| Crystal | Case | Functional | Remark | Result |
|---|---|---|---|---|
| amorphous In-Ga-Zn oxide (In:Ga:Zn = 2:1:2) | O atom (bonded to 2 In and 2 Zn at 1.97 to 2.18 Å), defect-free, quenched sample 7 | r²SCAN with semicore states | such values missed their lab check; a learned potential made the glass | quadrupole coupling C_Q of ¹⁷O -1.86 MHz |
| O migration (inward) at PtSi(011) (Si termination) | cell axes b < a < c, 1.3 O per nm², starting at the favoured surface site and ending at the favoured site ≤ 2.37 Å deep | BEEF-vdW + harmonic transition-state theory on rescaled rev-vdW-DF2 geometries and vibrations | not checked against measurements; metastable, as a structure with a displaced host atom lies lower; the saddle leads to a state with a displaced host atom | log10 of the rate constant in s⁻¹ (200 °C) -16.5; log10 of the rate constant in s⁻¹ (300 °C) -11.5; log10 of the rate constant in s⁻¹ (400 °C) -8.0 |
| CH3OH* → CH2OH* + H* on ethylbenzene-precovered Mo(321) (1.2 molecules/nm²) | 1.67 nm² cell, PhEt: ethylbenzene | rev-vdW-DF2 | - | C-H distance in the transition state (breaking bond) 1.37 Å; magnitude of the transition state's imaginary frequency (rigid slab) 843 cm-1; net Bader charge on the adsorbate in the transition state -0.33 e; zero-point correction to the forward barrier -0.15 eV |
| Al(C2H5)3 on Al-terminated Al3Ti(110) with 7.1 preadsorbed CH3 per nm² | lateral cell area: 1.4 nm² | RPBE//rev-vdW-DF2 | the layer has a lower arrangement that the search missed; the search may have missed a lower arrangement of the layer; the layer is metastable; a rough estimate, and no saddle; the path's top lies elsewhere | energy to press the molecule through the layer, relative to the gas 3.34 eV |